BN in F-43m, H-H pair (H_i–H_i), charge +1, spin 1/2, about C3v symmetry, nucleus: N with 1 H at 0.98 Å and 3 B at 1.54 Å, 3.71 Å from the atom with the most spin | r2SCAN on HSE06 geometries (remark: this charge is never the stable one) | CQ(¹⁴N): 1.59 MHz | Voronoi atomic spin population ρ: 0.018 electrons
Ti(CH3)Cl3/SiHCl3/H2 thermal ALD of TiSi2 on Si-terminated C49-TiSi2(021) (a < c < b setting), doses: 10 Pa for 2 s then 100 Pa for 10 s then 100 Pa for 10 s, with 5 s purges | a mean-field microkinetic model on r2SCAN+rVV10//rev-vdW-DF2 (worse than guessing on published processes) (remark: this model missed its lab check; the model has no sink for the precursor's carbon, so any that stays limits growth; some by-products' volatility is assumed; saturation is unsure, as dense layers rebuild the surface; etching, with solid SiC favoured; that may be false, as this functional puts deposition too far uphill) | net Si gain per ALD cycle at a substrate temperature of 400 °C: -0.74 atoms/nm² | net Ti gain per ALD cycle at a substrate temperature of 400 °C: -0.37 atoms/nm²
monoclinic ZrO2, H-La pair (H_i–La_Zr), charge -1, spin 1/2, about C1 symmetry, nucleus: La with 7 O at 2.26 to 2.46 Å, part of the defect, 3.61 Å from the atom with the most spin | PBEsol on HSE06 geometries (remark: hardly checked against measurements for such a metal; this charge is never the stable one; the isotropic part lacks core polarization) | isotropic hyperfine constant a_iso of ¹³⁹La: -2.35 MHz | ¹³⁹La dipolar hyperfine term A_dip (A∥ = A_iso + 2A_dip): 0.56 MHz
(2×1)-reconstructed Si(100) carrying one F on every dimer atom, etch step (*Si)2(*SiF)GeF → the surface without it + GeF2(g) (GeF2 leaving, with its neighbour's F; Ge in place of the reacting Si atom), surface area of 1.18 nm² per cell | HSE06-D3(BJ)//r2SCAN+rVV10 (remark: r2SCAN+rVV10 missed its lab check on barriers; for the first to leave a perfect terrace; the products lie above the transition state; the saddle covers only part of the step) | activation barrier: 2.15 eV
the reaction Ir(CH2CHCH2)(CO)3* + O* → Ir(CH2CHCH)(CO)3* + OH* on Ir(100) | RPBE//rev-vdW-DF2 | Ea relative to separately adsorbed reactants: 1.30 eV
bare (110)-oriented molybdenum surface, surface Mo atom (bonded to 10 Mo, and to Br of the adsorbate; level with the adsorbate-free surface's top heavy atom; one of 4 alike) beside reacted TiBr4 (split into Br2Ti (on Mo) and 2 × Br (on Mo)), coverage = 0.89/nm2 | r2SCAN+rVV10 (remark: other products may be lower) | minimum Mo–Mo bond length: 2.66 angstrom | maximum Mo–Mo bond length: 3.16 angstrom | Mo(surface)-Br(adsorbate) bond distance: 2.69 angstrom
amorphous indium zinc oxide with an atomic In:Zn ratio of 1:2, O atom (bonded to 1 In and 3 Zn; to 4 Zn without the defect; 2.11 Å from the defect) at an O vacancy (charge +2; the missing O was bonded to 1 In and 3 Zn; nearest metals Zn at 1.6 Å, Zn at 2.2 Å, Zn at 2.2 Å, In at 3.2 Å and In at 3.3 Å) | DFT (r2SCAN) (remark: not checked against measurements; a learned potential made the glass; includes a lasting rearrangement of the glass; without the cell's charged background, about 0.2 eV higher per unit of positive charge; with the core hole its sign may differ) | initial-state O 1s core-level shift (CLS) from the mean O binding energy in the defect-free film: 0.04 eV | initial-state ΔBE(O 1s) vs. the same atom without the defect: 0.29 eV
amorphous gallium zinc oxide with an atomic Ga:Zn ratio of 5:1, O atom (neighbours Ga at 1.85 Å (which has 4 O), Ga at 1.88 Å (3 O), Zn at 2.18 Å (5 O); 2.71 Å from the defect) at an O vacancy (charge 0; the missing O was bonded to 3 Ga; nearest metals Ga at 1.5 Å, Ga at 1.9 Å, Ga at 2.5 Å, Ga at 3.1 Å and Ga at 3.5 Å), 1 eV smearing, energy calibration from the experimental ZnO peak position | r2SCAN with half a core hole (remark: not checked against measurements; a learned potential made the glass) | oxygen K-edge photoabsorption cross section at peak 1 of 2: 0.95 Mb | O K-edge absorption cross section at the 2nd of 2 peaks: 1.31 Mb
W in Pm-3n, Zn in an interstitial position (Zn_i) | optB86b-vdW on r2SCAN geometries (remark: not checked against measurements) | solution energy of Zn relative to bulk Zn: 6.53 eV
monoclinic HfO2 in P2_1/c, W-C pair (W_Hf–C_O), charge +2, on the O site with 3 Hf at 2.04 to 2.14 Å, atom: C with 1 O at 1.48 Å, 1 W at 1.88 Å and 1 Hf at 2.33 Å, part of the defect | r2SCAN ΔSCF (remark: such values missed their lab check) | C 1s XPS chemical shift vs. interstitial C (q = +4): -7.75 eV | C 1s BE shift due to initial-state effects, relative to the C_i defect at q = +4: -6.29 eV | final-state contribution to the C 1s core-level shift relative to interstitial C in charge state +4: -1.46 eV
amorphous indium gallium zinc oxide with an atomic ratio of In:Ga:Zn = 2:3:1, Ga atom (neighbours O at 1.87, 1.96, 1.97, 1.98 and 2.05 Å; nearest metal In at 3.04 Å; 3.98 Å from the defect) at an O vacancy (charge +2; the missing O was bonded to 4 In; nearest metals In at 2.0 Å, In at 2.3 Å, In at 2.3 Å, In at 2.4 Å and Ga at 3.8 Å) | DFT (r2SCAN) (remark: such values missed their lab check; a learned potential made the glass; includes a lasting rearrangement of the glass) | NQCC C_Q for Ga-71: 14.0 MHz | quadrupole asymmetry parameter η: 0.34
MgZnSe2 in P-4m2, Pb substitutional on Mg (Pb_Mg), ordered alloy, elemental reference states for all atomic chemical potentials | r2SCAN+rVV10 with HSE06 band edges (remark: not checked against measurements) | defect formation enthalpy with the Fermi energy at midgap: 2.82 eV | most stable charge state with the Fermi level at midgap: 0.00 e
monoclinic Ga2O3, Ga-Mg pair (Ga_i–Mg_Ga), energetically preferred configuration in each charge state | hybrid DFT (HSE06) (remark: not checked against measurements) | lowest eigenvalue of the elastic dipole tensor in charge state 0 (positive for lattice expansion): 13.3 eV | second-largest principal component of the elastic dipole tensor for charge state 0 (positive if the defect expands the lattice): 24.6 eV | largest principal value of the elastic dipole tensor in charge state 0 (positive for lattice expansion): 43.4 eV
monoclinic HfO2(010) between Mo(110) electrodes with 5.6 more O per nm², added Y atom (bonded to 6 O at 2.16 to 2.33 Å and 1 Mo at 3.56 Å; 3.0 Å into the monoclinic HfO2(010) from the electrode's outer plane) at Y on Hf's site (3.0 Å into the monoclinic HfO2(010) from the electrode's outer plane) in a stack | DFT (r2SCAN) (remark: one small model of the interface; atoms move off their sites) | ground-state QTAIM charge of Y: 2.19 e | core-hole-induced increase in on-site electron occupation for bands within about 1 eV of EF: 0.29
amorphous indium gallium zinc oxide with an atomic ratio of In:Ga:Zn = 3:2:1, Zn atom (bonded to 4 O and 1 H; to 4 O without the defect; 1.96 Å from the defect) at an O vacancy holding one H (charge +1; as H on metal; the missing O was bonded to 2 In, 1 Ga and 1 Zn; nearest metals Ga at 1.9 Å, Zn at 2.1 Å, In at 2.3 Å, In at 2.7 Å and In at 3.2 Å) | LAK on r2SCAN geometries (remark: such values missed their lab check; a learned potential made the glass) | nuclear quadrupole coupling constant C_Q of ⁶⁷Zn: 21.1 MHz
BaZrO3 in the perovskite structure with 1 H_i and 1 Zr-site Al per 8 f.u., configuration: lowest-energy found, stress: none, space group: Pm, axes: pseudocubic (a ≤ b ≤ c) | PBEsol on r2SCAN+rVV10 geometries (remark: not checked against measurements; its symmetry isn't settled) | mean Born dynamical charge of barium in the a direction: 2.76 e | average Born effective charge of Ba along the b axis: 2.72 e | avg. Ba Born effective charge (BEC, cc component): 2.78 e | mean Born dynamical charge of zirconium in the a direction: 6.00 e | average Born effective charge of Zr along the b axis: 6.00 e | avg. Zr Born effective charge (BEC, cc component): 5.87 e
aqueous oxidation of the Si-Si bond of SiF3-SiH2CH3 (a cluster model of carbon-doped silicon) by H2O2, microsolvated by 3 additional H2O, c(etchant) = 1 mol/L, oxidation in multiple steps | DLPNO-CCSD(T)/CBS//B3LYP-D4 plus ωB97M-V/SMD solvation (remark: this method missed its lab check; in ωB97M-V/SMD it lies below a neighboring minimum, so is no barrier from that side) | ΔG‡(TS1) vs. separated reactants (Si–O formation + H transfer, 25 °C): 49.5 kJ mol⁻¹
scandium-doped HfO2 in the polar Pca2_1 phase, Sc on 6.25% of cation sites with compensating V_O on 1.56% of O sites, (001)-oriented film at +2% epitaxial strain, biaxial, one Hf30Sc2O63 special quasirandom structure, uniform switching through the t-phase | HSE06 on r2SCAN+rVV10 geometries (remark: the tetragonal structure is no minimum here, so the path may pass by others) | calculated energy gap (at the transition state): 5.56 eV
α-AlF3(01-12) plus one AlF3 unit, ligand transfer F* + Hhfac → hfac* + HF, which hands hfac to the added Al atom (originally bonded to 5 F), surface area of 1.92 nm² per cell | r2SCAN+rVV10 | transition-state Bader charge of the reacting Al atom: 2.65 e | transition-state Bader charge of the reacting F atom: -0.78 e | transition-state Bader charge of the reacting H atom: 0.70 e | transition-state Bader charge of the reacting O atom: -1.33 e
single Pt atom adsorbed on Ag(110) | r2SCAN+rVV10 (remark: the adatom is metastable, as it's lower once it enters or rearranges the surface) | energy change on swapping places with a surface atom: -0.417 eV
initially bare Cu(100), then modified (added Cl: 1.0 per nm²), recoil ejection of CuCl from the surface, kick along the outward normal to the group CuCl as a whole with ligands that it shared with its neighbours, which has 8 Cu-Cu and 3 Cl-Cu bonds to the surface and whose Cu lies 1.67 Å below the highest atom, 1.01 nm² cell at 0 K, one trajectory after a recoil of 5.193 eV | r2SCAN molecular dynamics | CuCl restoring force (t = 186.65 fs): 0.55 eV/Å
4H-SiC in P63mc, vacancy of Si next to interstitial F, on the quasi-cubic site of Si, net spin 2 μB at charge -1 and 1 μB at charge -2 | HISS (remark: the spin is unsure; from an extrapolated curve; such barriers missed their lab check, and real ones can be far lower) | classical barrier to electron trapping by the defect in charge state -1, from configuration-coordinate curves: 0.07 eV
bare Cu2O(111), O atom (bonded to H and C; donating an H bond to O) of intact adsorbed hexafluoroacetylacetone (enol), coverage 0.81 per nm² | HSE06 ΔSCF on r2SCAN+rVV10 geometries (remark: not checked against measurements; another termination may be more stable; the surface is metastable, as it has a lower form; includes a rearrangement of the slab; at best metastable, as a reacted form is lower) | O 1s XPS chemical shift vs. O bonded to H and C in gaseous hexafluoroacetylacetone: -2.76 eV
the aqueous equilibrium [Ce(H2O)8]³⁺ + C2F3O2⁻ ⇌ [Ce(C2F3O2)(H2O)8]²⁺, ligand, in any protonation state: trifluoroacetate | ωB97M-V/SMD//B3LYP-D4 with no outer waters (remark: this method missed its lab check; the method's mean absolute error on like measurements is 9.3 log units) | log K for binding at 25 °C: 2.3 | standard Gibbs energy of reaction (ΔrG°) at 25 °C: -13.2 kJ mol⁻¹